BaSrCuAsO in P-1 | r2SCAN (remark: doubtful: a label or description may not fit the structure that was computed) | E_rel (reference: Pm ordering, 57% unlike pairs): 4.907 meV/atom